Calculated properties

We ran r2SCAN+rVV10 on tBuCOOH adsorbed on hydroxylated monoclinic HfO2(-111), with 2.3 terminal OH and 2.3 bridging OH per nm² (non-dissociative adsorption, θ = 0.76 nm⁻²) (remark: at best metastable, as a reacted form is lower in r2SCAN+rVV10) and found that its total Bader charge summed over the adsorbate atoms, net of nuclear charge is -0.03 e and its adsorbate-induced shift of the vacuum level is -0.39 eV. We ran rev-vdW-DF2 on CHOH adsorbed at the Ni-terminated (100) face of δ-Ni₂Si, with axes b < a < c and found that its q_Bader(ads) is -0.57 e, its adsorption-induced work function change at a coverage of one adsorbate per 1.05 nm² is 0.04 eV and its upper end of the adsorbate's harmonic vibrational spectrum is 3383 cm⁻¹. We ran r2SCAN+rVV10 on SiH2I2 adsorbed on α-cristobalite SiO2(101) with 2.4 OSiMe3 and 2.4 OH per nm² (coverage 0.61 per nm², intact) (remark: one of several forms of this termination) and found that its total Bader charge summed over the adsorbate atoms, net of nuclear charge is 0.05 e and its adsorbate-induced shift of the vacuum level is 0.01 eV. When SiMe3(NEt2) adsorbed on TiN(111), with a full layer of NH in the places of the next N (non-dissociative adsorption, θ = 1.08 nm⁻²) is calculated with r2SCAN+rVV10 (remark: an idealized termination), the total Bader charge summed over the adsorbate atoms, net of nuclear charge is 0.00 e and the change in work function on adsorption (ΔΦ) is 0.03 eV. We ran r2SCAN+rVV10 on Cr(CO)₆ adsorbed on silicon (100)-(2×1) terminated with one Cl per dimer atom (non-dissociative adsorption, θ = 0.85 nm⁻²) and found that its total Bader charge summed over the adsorbate atoms, net of nuclear charge is -0.02 e and its adsorbate-induced shift of the vacuum level is 0.02 eV. We ran rev-vdW-DF2 on O(ads) on Ir(111) predosed with O to 5.0 atoms per nm² (lateral cell area: 1.61 nm²) and found that its q_Bader(ads) is -0.75 e, its ΔΦ_ads is 0.03 eV and its upper end of the adsorbate's harmonic vibrational spectrum is 497 cm⁻¹. We ran rev-vdW-DF2 on the CH₂CH₂CHCHCH₂CHCHCH ring adsorbed on Rh(211) and found that its q_Bader(ads) is -0.12 e, its adsorption-induced work function change at a coverage of one adsorbate per 1.07 nm² is -0.93 eV and its upper end of the adsorbate's harmonic vibrational spectrum is 3037 cm⁻¹. When SiMe3(OH) adsorbed on Ru(0001), with a quarter layer of O in hcp hollows (2×2) (non-dissociative adsorption, θ = 0.99 nm⁻²) is calculated with r2SCAN+rVV10, the total Bader charge summed over the adsorbate atoms, net of nuclear charge is 0.07 e and the change in work function on adsorption (ΔΦ) is -0.99 eV. When CH3C(CH3)N adsorbed on Mo(321) is calculated with rev-vdW-DF2, the q_Bader(ads) is -1.00 e, the adsorption-induced work function change at a coverage of one adsorbate per 1.11 nm² is -0.27 eV and the upper end of the adsorbate's harmonic vibrational spectrum is 2999 cm⁻¹. When CH₃C(CH)NC(CH₃)(O)NC(CH₂)CH₂_ads on copper (111) is calculated with rev-vdW-DF2, the q_Bader(ads) is -1.73 e, the adsorption-induced work function change at a coverage of one adsorbate per 1.41 nm² is -0.73 eV and the upper end of the adsorbate's harmonic vibrational spectrum is 3098 cm⁻¹. When surface-bound HfI₂ on (210)-oriented HfSi (silicon termination, axial lengths b < c < a) is calculated with rev-vdW-DF2, the q_Bader(ads) is 0.09 e, the adsorption-induced work function change at a coverage of one adsorbate per 1.07 nm² is -0.10 eV and the upper end of the adsorbate's harmonic vibrational spectrum is 174 cm⁻¹. We ran r2SCAN+rVV10 on SiMe(OMe)3 adsorbed on hydroxylated α-Al2O3(0001), with 15.3 bridging OH per nm² (non-dissociative adsorption, θ = 0.73 nm⁻²) and found that its total Bader charge summed over the adsorbate atoms, net of nuclear charge is 0.01 e and its adsorbate-induced shift of the vacuum level is -0.36 eV. We ran r2SCAN+rVV10 on MeOH adsorbed on Si0.5Ge0.5(100)-(2×1), with one Cl on each dimer atom (non-dissociative adsorption, θ = 0.82 nm⁻²) (remark: one random arrangement of the alloy) and found that its total Bader charge summed over the adsorbate atoms, net of nuclear charge is -0.01 e and its adsorbate-induced shift of the vacuum level is -0.39 eV. When SiH₂N(CH₃)₂(ads) on IrSi(011) (b < a < c setting) with outermost Si layer is calculated with rev-vdW-DF2 (remark: some starts fell apart, so it may be short-lived), the q_Bader(ads) is 0.35 e, the adsorption-induced work function change at a coverage of one adsorbate per 1.57 nm² is -0.77 eV and the upper end of the adsorbate's harmonic vibrational spectrum is 3013 cm⁻¹. When AlMe3 adsorbed on bare WC(0001), ending in W (coverage 1.14 per nm², intact) is calculated with r2SCAN+rVV10 (remark: at best metastable, as a reacted form is lower in r2SCAN+rVV10; some Bader basins are ill defined), the total Bader charge summed over the adsorbate atoms, net of nuclear charge is -0.19 e. When Al(dmap)Cl adsorbed on Al/Ni-terminated NiAl(110) (dmap: 1-dimethylamino-2-propoxide) is calculated with rev-vdW-DF2, the q_Bader(ads) is 0.30 e, the adsorption-induced work function change at a coverage of one adsorbate per 0.94 nm² is -1.61 eV and the upper end of the adsorbate's harmonic vibrational spectrum is 3064 cm⁻¹. We ran rev-vdW-DF2 on CHCC on tetragonal MoSi₂(112) with Si termination and found that its q_Bader(ads) is -2.31 e, its adsorption-induced work function change at a coverage of one adsorbate per 1.24 nm² is -0.12 eV and its upper end of the adsorbate's harmonic vibrational spectrum is 3060 cm⁻¹. We ran r2SCAN+rVV10 on Zr(NEtMe)4 adsorbed on β-Si3N4(0001) with 6.0 NH2 and 6.0 NH per nm² (non-dissociative adsorption, θ = 0.67 nm⁻²) and found that its total Bader charge summed over the adsorbate atoms, net of nuclear charge is 0.01 e and its adsorbate-induced shift of the vacuum level is -0.08 eV. When atomic S adsorbed on bare NiSi(010), in the setting Pnma, whose b is the shortest axis (coverage 0.89 per nm²) is calculated with r2SCAN+rVV10 (remark: the thin slab distorts; the surface is metastable, as it has a lower form; a bond of the surface opens), the total Bader charge summed over the adsorbate atoms, net of nuclear charge is -1.16 e, the change in work function on adsorption (ΔΦ) is 0.15 eV and the magnitude of the net Hirshfeld spin moment on the adsorbate is 0.00 μB. When atomic F adsorbed on fluorinated anatase TiO2(001), with 4.7 terminal F per nm² (adsorbate density 0.78 nm^-2) is calculated with r2SCAN+rVV10 (remark: distant slab atoms move, so it may depend on the cell's size; the real surface's reconstruction is left out), the total Bader charge summed over the adsorbate atoms, net of nuclear charge is -0.60 e, the adsorbate-induced shift of the vacuum level is 0.07 eV and the magnitude of the net Hirshfeld spin moment on the adsorbate is 0.00 μB. When surface-bound Ta(C₂H₄)I₄ on aluminum-terminated Al₃Ta(110) is calculated with rev-vdW-DF2, the q_Bader(ads) is -2.02 e, the adsorption-induced work function change at a coverage of one adsorbate per 1.4 nm² is 0.99 eV and the upper end of the adsorbate's harmonic vibrational spectrum is 3036 cm⁻¹. When hexafluoroacetylacetone (enol) adsorbed on fluorinated wurtzite ZnO(10-10), with 11.9 F per nm² (non-dissociative adsorption, θ = 0.75 nm⁻²) is calculated with r2SCAN+rVV10 (remark: the surface is metastable, as it has a lower form; at best metastable, as a reacted form is lower in r2SCAN+rVV10; a bond of the surface opens), the total Bader charge summed over the adsorbate atoms, net of nuclear charge is 0.04 e and the adsorbate-induced shift of the vacuum level is -0.86 eV. We ran r2SCAN+rVV10 on phenol adsorbed on bare W(110) (non-dissociative adsorption, θ = 0.88 nm⁻²) and found that its total Bader charge summed over the adsorbate atoms, net of nuclear charge is -1.19 e and its change in work function on adsorption (ΔΦ) is -1.02 eV. When H₂S adsorbate on a bare α-MoO₃(010) slab (non-dissociative adsorption, θ = 0.77 nm⁻²) is calculated with r2SCAN+rVV10, the total Bader charge summed over the adsorbate atoms, net of nuclear charge is 0.05 e and the adsorbate-induced shift of the vacuum level is -0.14 eV. When Mo(HN(CH3)2)(NH2) adsorbed on Mo/N-terminated β-Mo2N(001) is calculated with rev-vdW-DF2, the q_Bader(ads) is 0.07 e, the adsorption-induced work function change at a coverage of one adsorbate per 1.08 nm² is -1.16 eV and the upper end of the adsorbate's harmonic vibrational spectrum is 3393 cm⁻¹. When SiClF(ads) on PtSi(011) (b < a < c setting) with outermost Si layer is calculated with rev-vdW-DF2, the q_Bader(ads) is 0.22 e, the adsorption-induced work function change at a coverage of one adsorbate per 1.58 nm² is 0.23 eV and the upper end of the adsorbate's harmonic vibrational spectrum is 801 cm⁻¹. We ran rev-vdW-DF2 on CH2 adsorbed on Al-terminated θ-CuAl2(001) precovered with 4.1 CH3 per nm² (1.46 nm² cell) (remark: the surface itself rearranges) and found that its q_Bader(ads) is -1.40 e, its ΔΦ_ads is 0.01 eV and its upper end of the adsorbate's harmonic vibrational spectrum is 2984 cm⁻¹. We ran rev-vdW-DF2 on TiH(CH₃)Cl₂ on Al-terminated gamma-TiAl(110) and found that its q_Bader(ads) is -1.71 e, its adsorption-induced work function change at a coverage of one adsorbate per 1.37 nm² is 0.15 eV and its upper end of the adsorbate's harmonic vibrational spectrum is 3015 cm⁻¹.